tetragonal Cr<sub>2</sub>Ni<sub>9</sub>Pd in P4/mmm; r2SCAN with spin–orbit coupling; Cr orbital moment for magnetization along the c axis: 0.005 μ_B; Pd orbital moment for magnetization along the c axis: 0.029 μ_B; m<sub>L</sub>(Cr) with spins along the a direction: 0.006 μ_B; m<sub>L</sub>(Pd) with spins along the a direction: 0.028 μ_B
monoclinic Hg<sub>2</sub>TiV<sub>2</sub>S<sub>6</sub> in C2/m; r2SCAN with spin–orbit coupling; m<sub>orb</sub>(V) for M ∥ [1 0 −0.72]: -0.023 μ_B
orthorhombic Mo<sub>2</sub>CrB<sub>2</sub> in Immm; r2SCAN with spin–orbit coupling; m<sub>L</sub>(Cr) with spins along the a direction: 0.000 μ_B
MnPd4PtAs in P4/mmm; r2SCAN with spin–orbit coupling; Mn orbital moment for magnetization along the c axis: 0.023 μ_B; Pt orbital moment for magnetization along the c axis: 0.009 μ_B; m<sub>L</sub>(Mn) with spins along the a direction: 0.019 μ_B; m<sub>L</sub>(Pt) with spins along the a direction: 0.015 μ_B
orthorhombic CoIr in Pnma; r2SCAN with spin–orbit coupling; m<sub>orb</sub>(Co) for M ∥ b: 0.092 μ_B; m<sub>orb</sub>(Ir) for M ∥ b: 0.008 μ_B; m<sub>L</sub>(Co) with spins along the a direction: 0.080 μ_B; m<sub>L</sub>(Ir) with spins along the a direction: 0.005 μ_B
cubic NbCoRuGa in F-43m; r2SCAN with spin–orbit coupling; Ru orbital moment for magnetization along the c axis: 0.007 μ_B; m<sub>L</sub>(Ru) with spins along the a direction: 0.006 μ_B
rhombohedral Zr<sub>2</sub>FeNi<sub>3</sub> in R-3m; r2SCAN with spin–orbit coupling; Zr orbital moment for magnetization along the c axis: -0.017 μ_B; Fe orbital moment for magnetization along the c axis: 0.057 μ_B; Ni orbital moment for magnetization along the c axis: 0.024 μ_B; m<sub>L</sub>(Zr) with spins along the a direction: -0.014 μ_B; m<sub>L</sub>(Fe) with spins along the a direction: 0.056 μ_B; m<sub>L</sub>(Ni) with spins along the a direction: 0.025 μ_B
Ta3CrGa2C2 in P3m1; r2SCAN with spin–orbit coupling; Cr orbital moment for magnetization along the c axis: 0.014 μ_B; m<sub>L</sub>(Cr) with spins along the a direction: 0.020 μ_B
tetragonal Ni<sub>2</sub>PtAu in P4/mmm; r2SCAN with spin–orbit coupling; Ni orbital moment for magnetization along the c axis: 0.036 μ_B; Pt orbital moment for magnetization along the c axis: 0.112 μ_B; m<sub>L</sub>(Ni) with spins along the a direction: 0.023 μ_B; m<sub>L</sub>(Pt) with spins along the a direction: 0.124 μ_B
FeNi3Ga2 in P-3m1; r2SCAN with spin–orbit coupling; Fe orbital moment for magnetization along the c axis: 0.040 μ_B; m<sub>L</sub>(Fe) with spins along the a direction: 0.045 μ_B
monoclinic Rb<sub>2</sub>NaMnO<sub>4</sub> in P2<sub>1</sub>/m; r2SCAN with spin–orbit coupling; m<sub>orb</sub>(Mn) for M ∥ [1 0 0.11]: -0.021 μ_B
orthorhombic Y<sub>2</sub>Co<sub>2</sub>Sn in Cmmm; r2SCAN with spin–orbit coupling; m<sub>L</sub>(Sn) with spins along the a direction: -0.003 μ_B; Sn orbital moment for magnetization along the c axis: -0.003 μ_B